Computed values

Crystal & Symmetry & Method & Mean infrared-active phonon frequency [1/cm] \\
\hline
CrVMoO7 & P-1 & derived from displacements and Berry phases for the dielectric response (r2SCAN+U) & 287 \\